Computed values

r²SCAN run on orthorhombic LaRhSn2 intermetallic (space group Cmcm) finished: number of 5s electrons per tin atom in filled states = 1.4, occupied Sn 5s band center relative to the Fermi level = -7.62 eV, number of 5p electrons per tin atom in filled states = 2.6, occupied Sn 5p band center relative to the Fermi level = -2.93 eV
r2SCAN+U run on rhombohedral PbFe(BO3)2 (space group R-3) finished: bulk modulus = 135 GPa